## wurtzite AlN in P63mc, Y on Al's site next to a vacancy of Al, charge 0, spin 3/2, about Cs symmetry, nucleus: Al with 4 N at 1.87 to 1.89 Å, 1.87 Å from the atom with the most spin, mean of 2 alike
PBEsol on HSE06 geometries results
quadrupole coupling eQVzz/h of ²⁷Al: -3.24 MHz
net spin on the atom (in its Voronoi cell): 0.002 electrons